Crystal; Space group; System; Method; Remark; Surface energy [J/m^2]
trirutile MgBi₂O₆(001) surface; -; 9.8 Å thick layer; PET-OMat-S (machine-learned potential); -; 1.5
BaPb3; R-3m; (0001) surface, 5.7 Å film; r2SCAN; -; 0.3
monoclinic LuNbO₄(001) surface; C2/m; 6.7 Å thick layer; HSE06; -; 1.1
tetragonal Ba₅AuAg₄(110) surface; P4/mmm; 5.6 Å thick layer; HSE06; doubtful: it includes the strain energy of another functional's geometry; 0.4
SrIr2As2; I4/mmm; (100) surface, 6.1 Å film; r2SCAN; -; 1.1
tetragonal YCo₂Si₂(100) surface; I4/mmm; 11.5 Å thick layer; PET-OMat-S (machine-learned potential); -; 2.0
orthorhombic PbCdSnTe₃(100) surface; Imm2; 4.4 Å thick layer; PBEsol; -; 0.2
rhombohedral Sc₄Ag₂ZnGa(112̄0) surface; R3̄m; 7.1 Å thick layer; MACE-MPA-0 (machine-learned potential); -; 1.2